{"compound": "amorphous mixed oxide of indium, gallium and zinc in the atomic proportions 1:1:2", "system": "O atom (bonded to 3 In; 3.33 Å from the defect) at an O vacancy (charge +2; the missing O was bonded to 1 In, 1 Ga and 2 Zn; nearest metals Zn at 2.4 Å, In at 2.4 Å, Zn at 2.6 Å, Ga at 2.8 Å and Ga at 3.6 Å)", "method": "r2SCAN", "remark": "such values missed their lab check; a learned potential made the glass; includes a lasting rearrangement of the glass", "oxygen-17 quadrupolar coupling C_Q [MHz]": 3.21, "electric field gradient asymmetry parameter": 0.34}
{"compound": "aqueous cleavage of the Si-O bond of SiF2-O in the ring SiF2O(SiH2O)4 (a cluster model of SiO2) by OH⁻", "system": "3 additional explicit water molecules, 1 M etchant, associative mechanism", "method": "LC-ωPBE-D3(BJ)/SMD//B3LYP-D4", "remark": "this method missed its lab check; the change with temperature is unreliable", "base-10 logarithm of the per-bond Eyring rate in s⁻¹ at 80 °C and an etchant concentration of 1 mol L⁻¹": 3.1}
{"compound": "near-interfacial V_O in an amorphous Al₂O₃/InGaZnO₄ bilayer, both layers amorphous", "system": "in the amorphous InGaZnO₄, 0.7 Å away from interface 2", "method": "HISS", "remark": "one site in one model; a metastable level in HSE06; the same calculation in HSE06 missed its lab check", "(+1/0) charge transition level above the a-InGaZnO₄ VBM [eV]": 2.38}
{"compound": "(Ca, Zr)-codoped w-AlN with Ca on 16.7% and Zr on 16.7% of cation sites", "system": "single-domain (0001) epitaxial film, +1% biaxial strain, alloy modeled by one Al₃₂Ca₈Zr₈N₄₈ SQS", "method": "LDA", "remark": "not checked against measurements", "stress-form piezoelectric constant (e33) [C/m²]": 2.34, "stress-form piezoelectric constant (e31) [C/m²]": -0.71, "stress-form piezoelectric constant (e15) [C/m²]": -0.28, "e31,f [C/m²]": -2.19}
{"compound": "Mg₅Hg₃", "space_group": "P6₃/mcm", "system": "geometry optimized at the r²SCAN level", "method": "r2SCAN", "ballistic-limit conductance per cross-sectional area, current crossing the (0001) plane [×10¹⁵ S/m²]": 0.467, "ballistic-limit conductance per cross-sectional area, current crossing the (10-10) plane [×10¹⁵ S/m²]": 0.413, "ballistic-limit conductance per cross-sectional area, current crossing the (11-20) plane [×10¹⁵ S/m²]": 0.413, "ballistic-limit conductance per cross-sectional area, current crossing the (10-11) plane [×10¹⁵ S/m²]": 0.459}
{"compound": "gaseous Ru(CO)4", "system": "10 Pa diluted in 100 Pa N₂", "method": "unimolecular rate theory on PBE0-D3(BJ)", "remark": "the same calculation in ωB97M-V missed its lab check on main-group rates; faster routes may be missing", "log10 of the upper-bound overall first-order rate of one-step unimolecular decomposition in s⁻¹ at 100 °C": -4.3, "log10 of the upper-bound overall first-order rate of one-step unimolecular decomposition in s⁻¹ at 200 °C": 0.5, "log10 of the upper-bound overall first-order rate of one-step unimolecular decomposition in s⁻¹ at 300 °C": 3.7, "log10 of the upper-bound overall first-order rate of one-step unimolecular decomposition in s⁻¹ at 400 °C": 4.4, "temperature giving an upper bound of 0.01 s⁻¹ on the total first-order rate constant for one-step unimolecular decomposition [°C]": 140}
{"compound": "interstitial O near the interface of amorphous HfO2 on amorphous InGaZn4O7", "system": "7.1 Å into the amorphous InGaZn4O7 from interface 1, bonded to 1 In + 1 O + 1 Zn at charge 0, bonded to 1 Ga + 1 In + 1 Zn at charge -2", "method": "TASK", "remark": "one site in one model; the defect moves or rebonds away from this site; not converged with the cell's size; the same calculation in HSE06 missed its lab check", "U_eff (q = -1) [eV]": -0.45}
{"compound": "CH₃NH_ad → CH₃N_ad + H_ad on IrSi (011) (Si-terminated, axes b < a < c)", "method": "optB88-vdW//rev-vdW-DF2", "remark": "the same calculation in rev-vdW-DF2 missed its lab check", "E_TS − E_IS, with the adsorbed reactant as initial state [eV]": 1.58}
{"compound": "clean GaN(10-10)", "system": "Br atom (bonded to Ga of the surface) of reacted HBr (split into Br (on Ga) and H (on N)), adsorbed at an areal density of 1.01/nm²", "method": "PBEsol ΔSCF on r²SCAN+rVV10 geometries", "remark": "not checked against measurements; other products may be lower", "Br 3d5/2 binding energy shift relative to Br bonded to H in gas-phase HBr [eV]": -3.60}
{"compound": "amorphous indium zinc oxide with an atomic In:Zn ratio of 1:3", "system": "O atom (neighbours Zn at 1.94 Å (which has 4 O), Zn at 1.94 Å (3 O), Zn at 1.99 Å (4 O), In at 2.13 Å (5 O); 3.09 Å from the defect) at an O vacancy holding one H (charge -1; as H on metal; the missing O was bonded to 1 In and 3 Zn; nearest metals Zn at 1.5 Å, Zn at 1.8 Å, In at 2.0 Å, Zn at 2.5 Å and Zn at 3.1 Å)", "method": "LAK on r²SCAN geometries", "remark": "such values missed their lab check; a learned potential made the glass; it may ionize in a larger cell; metals trap two of the electrons, and in HSE06 such forms are almost never as stable as charge +1", "oxygen-17 quadrupolar coupling C_Q [MHz]": -1.78, "electric field gradient asymmetry parameter": 0.41}
{"compound": "Al", "space_group": "Fm-3m", "system": "decohesion at a (111) layer of interstitial hydrogen atoms, hydrogen sheet concentration 14.52/nm², equivalent to 1 in each primitive planar cell, neutral supercell, split at an interlayer distance of 2.30 Å", "method": "r2SCAN", "remark": "the guests by themselves already part the crystal", "change in relaxed work of separation per H atom (bulk-to-surface segregation energy, negative if embrittling) [eV]": -0.36, "relative shift of the relaxed separation work from the pure-crystal value [%]": -44.2}
{"compound": "VN", "space_group": "P-6m2", "method": "r2SCAN", "mean net Bader charge per V atom [e]": 1.47, "mean net Bader charge per N atom [e]": -1.47}
{"compound": "C2H6 adsorbed on Pt(111)", "method": "rev-vdW-DF2", "change in zero-point energy upon adsorption [eV]": -0.01, "net QTAIM charge on the adsorbate [e]": 0.02, "ΔWF on adsorption, 1.29 nm² per adsorbate [eV]": -0.25, "largest harmonic frequency of the adsorbed species [cm^-1]": 3013}
{"compound": "bare W(110)", "system": "reaction [S]* + Ta(NtBu)(NMe2)3 → NMe2* + [S]Ta(NtBu)(NMe2)2* (Ta(NtBu)(NMe2)3 = (tert-butylimido)tris(dimethylamido)tantalum) at a full inhibitor layer of butanethiol (bound by BuSH → C4H9* + S* + ½ H2; 2.7 per nm²), 1.48 nm² cell, gas at 10 Pa", "method": "transition-state theory on optB88-vdW//r²SCAN+rVV10", "remark": "not checked against measurements; from a constrained structure, not a true saddle; with estimated vibrations", "log10 k_fwd (k_fwd in s⁻¹, adsorbed reactant) at 250 °C": -8.7}
{"compound": "amorphous In-Ga oxide (In:Ga = 1:2)", "system": "O atom (bonded to 2 In and 2 Ga; 3.77 Å from the defect) at an O vacancy holding one H (charge -1; as H on metal; the missing O was bonded to 2 In and 2 Ga; nearest metals Ga at 1.9 Å, Ga at 2.4 Å, In at 2.5 Å, In at 2.6 Å and In at 2.7 Å)", "method": "r2SCAN", "remark": "such values missed their lab check; a learned potential made the glass; metals trap two of the electrons, and in HSE06 such forms are almost never as stable as charge +1", "oxygen-17 quadrupolar coupling C_Q [MHz]": -1.96, "electric field gradient asymmetry parameter": 0.64}
{"compound": "Ca₃Zr₂O₇ member of the Ruddlesden-Popper homologous series", "system": "(001) film at 0% biaxial strain, space group Cmc21, the ideal Ruddlesden-Popper cell's axes a ≤ b", "method": "PBEsol", "remark": "the same calculation in r2SCAN+rVV10 missed its lab check; r2SCAN+rVV10 missed a lab check of how strain shifts anatase's soft mode", "wavenumber of the soft transverse optical phonon polarised along a [cm^-1]": 94, "soft-mode wavenumber along b [cm^-1]": 94, "soft-mode frequency (E ∥ c) [cm^-1]": 87, "fraction of the a-axis ionic permittivity due to the soft mode": 0.11, "ratio of the soft-mode dielectric strength to the ionic permittivity along b": 0.11, "fraction of the c-axis ionic permittivity due to the soft mode": 0.28}
{"compound": "initially bare NiAl(110), after adsorbing 17.3 Cl per nm²", "system": "0.92 nm² cell", "method": "r²SCAN+rVV10", "remark": "a rebuilt layer, which a real surface needn't reach", "q_Ni from Bader analysis before modification, averaged over surface Ni that will bond to 1 added Cl [e]": -1.81, "Q_Bader (mean, after modification) of surface Ni bonded to 1 added Cl [e]": -1.34, "average initial length of the Ni–Al back bonds left unbroken by the modification, for surface Ni atoms that bond to 1 added Cl [Å]": 2.440, "mean bond distance from surface Ni carrying 1 added Cl to its back-bonded Al neighbors, intact bonds, after modification [Å]": 2.419}
{"compound": "CCHCHC(C)CCHO adsorbed on Ru(0001)", "method": "optB88-vdW//rev-vdW-DF2", "remark": "the same calculation in rev-vdW-DF2 missed its lab check", "formation energy taking CH₄(g), H₂O(g) and H₂(g) as reference states [eV]": 7.56}
{"compound": "gas-phase dissociative ionization e⁻ + nPrNH2 → C2H5 + CH2NH2⁺ + 2 e⁻", "system": "parent molecule: propylamine", "method": "CCSD(T)//ωB97X-D3(BJ)", "reaction threshold energy from thermochemistry at 0 K [eV]": 9.67}
{"compound": "beta-Si₃N₄", "system": "complex of a substitutional C impurity at the Si site and a substitutional Mg impurity at the Si site, charge 0, C1 symmetry, local vibrational mode: the 2nd highest of 4 found about its light atoms", "method": "HSE06 at r²SCAN's lattice", "remark": "further local modes may be missing", "ω_harm [cm^-1]": 1243}
{"compound": "one F atom replacing one O atom in amorphous In-Ga-Zn oxide (In:Ga:Zn atomic ratio 1:3:6)", "system": "O site originally coordinated by Ga (1.87 Å) and three Zn (1.97, 2.05 and 2.05 Å)", "method": "r2SCAN", "remark": "a learned potential made the glass; not checked against measurements; one site in one model; includes a lasting rearrangement of the glass", "energy of reaction of ½F₂ with the oxygen vacancy of charge 0 to give a filled site of charge +1 (Fermi level at the bottom of the conduction band, negative if energetically favourable) [eV]": -4.98, "energy of reaction of ½F₂ with the oxygen vacancy of charge +2 to give a filled site of charge +1 (Fermi level at the bottom of the conduction band, negative if energetically favourable) [eV]": -4.61}
{"compound": "EI fragmentation BH(AsH₃) + e⁻ → [AsH₃]⁺ + BH + 2e⁻ (gas phase)", "method": "B2GP-PLYP-D3(BJ)//ωB97X-D3(BJ)", "remark": "not checked against measurements; a ground state's spin is unsure; a species has a lower, rearranged form; the neutral has a lower form", "reaction threshold energy from thermochemistry at 0 K [eV]": 10.04}
{"compound": "organosilica glass (SiCOH) with equimolar CH3 and Si (model composition Si₂₂C₂₂O₃₃H₆₆)", "system": "one HCl molecule, at the TS, bottleneck of one cell, d(center–nearest atom) = 1.94 Å in the unperturbed host, guest–host d_min = 1.60 Å for H···O", "method": "r²SCAN+rVV10", "remark": "the glass is a bond-switching model; a lower path may be missing", "net Bader charge on the molecule [e]": -0.04, "molecular bond length [Å]": 1.317, "max. glass-atom displacement [Å]": 1.42, "ΔE_strain of the amorphous host [eV]": 0.45}
{"compound": "InGaZnO₄ quenched into the amorphous state at 3 K ps⁻¹", "system": "Ga atom (with a share of the trapped electrons; neighbours O at 1.84, 1.87 and 1.89 Å; nearest metal In at 2.82 Å; 1.68 Å from the defect) at an O vacancy (charge 0; the missing O was bonded to 1 In and 2 Ga; nearest metals Ga at 1.7 Å, In at 1.9 Å, Ga at 2.4 Å, In at 3.3 Å and Ga at 3.4 Å)", "method": "HSE06 on r²SCAN geometries", "remark": "such values missed their lab check; a learned potential made the glass; the sign means little, as η is near 1", "⁷¹Ga C_Q [MHz]": 11.6, "electric field gradient asymmetry parameter": 0.92}
{"compound": "180° polarization domain wall on (10-10) in wurtzite-structure Al₀.₅₈₃Lu₀.₄₁₇N", "system": "zigzag inversion domain boundary (IDB*), single random configuration of 216 sites", "method": "r²SCAN on r²SCAN+rVV10 geometries", "remark": "not checked against measurements", "wall energy [mJ/m²]": 162, "average domain wall migration barrier per unit area for a one-step advance of a flat wall [mJ/m²]": 283}
{"compound": "(Zn, Mo)-codoped w-GaN with Zn on 6.25% and Mo on 2.08% of cation sites", "system": "relaxed lattice parameters and positions (zero stress), one Ga₄₄Zn₃MoN₄₈ SQS, no configurational averaging", "method": "LDA", "remark": "the same calculation in HSE06 missed its lab check", "computed VBM–CBM gap (counting any defect levels) [eV]": 0.82}
{"compound": "Ir(111)-(2×2) with 0.25 ML of O in fcc sites", "system": "Si atom (in ClSi; bonded to Cl, and to O and 2 Ir of the surface) of reacted SiH3Cl (split into ClSi (on Ir and O), 2 × H (on Ir) and OH (with O from the slab, with no bond to the surface)), adsorbed at an areal density of 0.98/nm²", "method": "RPBE ΔSCF on r²SCAN+rVV10 geometries", "remark": "not checked against measurements; other products may be lower", "shift in Si 2p3/2 binding energy from that of Si bonded to 3 H and Cl in SiH₃Cl vapor, after adding the surface's pre-adsorption work function [eV]": -1.56}
{"compound": "rutile TiO₂/ZrO₂ (110) superlattice", "system": "Pm structure, 3/1 cation layers per period, no external stress", "method": "r²SCAN+rVV10", "remark": "not checked against measurements; the rutile cell can't hold a distortion that may lower it; functionals give different space groups", "O contribution to the valence band maximum": 0.99, "fraction of Ti character at the bottom of the conduction band": 0.95, "fraction of O character at the bottom of the conduction band": 0.05}
{"compound": "freestanding HfO₂ membrane with (-111) faces and 6 cation layers, derived from the monoclinic P21/c polymorph", "system": "2 substitutional Sm (surface-layer Hf site) and 1 V_O per 44 Å² supercell, clean slab", "method": "r²SCAN+rVV10", "remark": "this method missed its lab check", "segregation energy from the film's middle (negative if favorable) [eV per Sm]": -1.403}
{"compound": "otherwise clean Si(001)-(2×1) with one Sn substituent in the nearest equivalent top site unbonded to the site", "system": "reaction Cl* + H* → HCl(g) (recombinative desorption) at the two atoms of one dimer (Si-Cl and Si-H), 2.36 nm² surface cell", "method": "HSE06-D3(BJ)//r²SCAN+rVV10", "remark": "not checked against measurements", "reaction energy ΔE_r to the isolated products [eV]": 2.81}
{"compound": "amorphous mixed oxide of indium, gallium and zinc in the atomic proportions 5:1:3", "system": "O atom (bonded to 2 In and 2 Zn; 2.70 Å from the defect) at an O vacancy (charge 0; the missing O was bonded to 2 In and 1 Zn; nearest metals In at 1.4 Å, In at 2.1 Å, Zn at 2.2 Å, In at 3.2 Å and Zn at 3.3 Å)", "method": "HSE06 on r²SCAN geometries", "remark": "such values missed their lab check; a learned potential made the glass", "oxygen-17 quadrupolar coupling C_Q [MHz]": 3.37}
{"compound": "ionizing electron–SnCl₃(OH) collision in the gas phase that yields the SnCl₃ cation, a neutral OH fragment and 2 free electrons", "method": "B2GP-PLYP-D3(BJ)//ωB97X-D3(BJ)", "remark": "not checked against measurements", "reaction threshold energy from thermochemistry at 0 K [eV]": 12.25}